Compound & Symmetry & Case & Theory & Remark & Result \\
\hline
tetragonal intermetallic LaPdGa₆ & No. 123 & - & PBE & - & density of states within about 0.4 eV of the Fermi level 0.330 states/eV per atom \\
monoclinic ZrPtS₂Te₂ & No. 6 & - & rev-vdW-DF2 & - & lattice constant a 6.164 Å; lattice constant b 3.774 Å; lattice constant c 6.171 Å \\
tetragonal ZnF₂ & - & neutral fluorine vacancy, supercell size: 24 atoms, chemical potential limit: F-rich & r²SCAN & - & defect formation energy 5.91 eV \\
Ni & Fm-3m & (001) surface, 15.8 Å film & PBE & - & density of states at the Fermi level 1.748 states/eV per atom; spin polarisation near the Fermi level -81.31 %; largest spin moment on one atom 0.771 μB \\
tetragonal tantalum silicide (Ta₂Si) & No. 140 & neutral tantalum vacancy, 24-atom simulation cell & revPBE & - & density of states within about 0.4 eV of the Fermi level 0.581 states/eV per atom \\
Li4CaN2 & I41/amd & (110) surface, 4.0 Å film & PBE+D3 & doubtful: it includes the strain energy of another functional's geometry & surface energy 1.85 J/m² \\
BiSb3S3Te3 & Cm & sheet, 1 layer & r2SCAN+D3(BJ) & doubtful & ionization potential 5.46 eV \\
MoS2 & - & neutral S-on-Mo antisite in a sheet, under +1.5% of biaxial strain in its plane, 36-atom cell & PW91 & - & ionization potential 5.58 eV \\
orthorhombic titanium vanadium silicide (TiVSi₄) & No. 22 & - & PET-MAD-S 1.6 (machine-learned potential) & - & energy of formation -0.48 eV per atom \\
alpha-HfNBr & - & neutral nitrogen on the bromine site, 24-atom simulation cell & PBE+D3(BJ) & - & mean outward shift of the defect site's first shell of neighbours -0.031 Å; largest shift of a host atom 0.070 Å \\
C16 Zr₂Ni(101) surface & No. 140 & 8.0 Å thick film & LDA & doubtful: it includes the strain energy of another functional's geometry & surface energy 2.10 J/m² \\
ZrSnS2Se2 & Pm & sheet, 2 layers & r2SCAN+rVV10 & - & work function 6.11 eV \\